Simulation summary

Task: estimate the r2SCAN result for the (311) surface of Mn2Pd in Fd-3m.
Answer: surface energy γ 0.99 J/m2

Task: estimate the r2SCAN result for the MnCs2S2 (0 1 0) surface in Ibam.
Answer: surface energy γ 0.15 J/m2

Task: estimate the r2SCAN result for the AlGaOs (0 1 0) surface in Fdd2.
Answer: surface energy γ 2.07 J/m2

Q: What does r2SCAN give for the Ag3F8 (1 0 -1) surface in P21/c?
A: The surface energy γ is 0.31 J/m2.

Task: estimate the PBEsol result for the Pd3Ni2 (1 0 2) surface in P4/nmm.
Answer: surface energy γ 2.06 J/m2

Task: estimate the r2SCAN result for the RhCo7 (1 1 0) surface in Fm-3m.
Answer: surface energy γ 2.53 J/m2

Q: What does r2SCAN give for the LiSbF6 (11-26) surface in R-3?
A: The surface energy γ is 0.23 J/m2.

Task: estimate the r2SCAN result for the HgSiI2F6 (1 -1 0) surface in P-1.
Answer: surface energy γ 0.12 J/m2

Q: What does r2SCAN+U give for the (201) surface of La6Cr6O17 in C2?
A: The surface energy γ is 1.51 J/m2.

Task: estimate the r2SCAN+D3 result for the (112) surface of NbCo2 in I4/mmm.
Answer: surface energy γ 3.07 J/m2

Q: What does r2SCAN give for the (110) surface of NaCuMn3Se4 in P-43m (remark: perhaps lowered by a distortion)?
A: The surface energy γ is 0.49 J/m2.

Task: estimate the r2SCAN result for the (112) surface of Fe6AlSi in P4/mmm.
Answer: surface energy γ 2.20 J/m2

Q: What does r2SCAN+D4 give for the As2Se3 (1 0 0) surface in P21/m?
A: The surface energy γ is 0.16 J/m2.

Q: What does r2SCAN give for the (013) surface of orthorhombic TiNiSi in Pnma (no spin)?
A: The surface energy γ is 2.47 J/m2.

Q: What does r2SCAN give for the CoKO2 (1 0 1) surface in I-42d?
A: The surface energy γ is 0.56 J/m2.

Q: What does r2SCAN give for the La2Li2Ge3 (0 1 0) surface in Cmcm?
A: The surface energy γ is 1.03 J/m2.

Q: What does r2SCAN give for the (111) surface of PrNiGe3 in Cmmm (no spin)?
A: The surface energy γ is 1.15 J/m2.

Task: estimate the r2SCAN+U result for the MoScO3 (01-12) surface in R3c.
Answer: surface energy γ 1.46 J/m2

Task: estimate the r2SCAN result for the Ag2LiCl3 (01-12) surface in P-3m1.
Answer: surface energy γ 0.19 J/m2

Q: What does r2SCAN give for the Ba2SiB2F14 (0 2 1) surface in C2/m?
A: The surface energy γ is 0.34 J/m2.

Q: What does r2SCAN+rVV10 give for the (014) surface of C13Sb2H2Br6 in P-1?
A: The surface energy γ is 0.16 J/m2.

Task: estimate the r2SCAN result for the (011) surface of Mn2Al2O7 in P-1.
Answer: surface energy γ 1.44 J/m2

Task: estimate the r2SCAN result for the ZrAgNS (1 0 1) surface in Pmmn.
Answer: surface energy γ 0.73 J/m2

Q: What does r2SCAN give for the Zn3Be3P4 (0 1 2) surface in Pm?
A: The surface energy γ is 0.45 J/m2.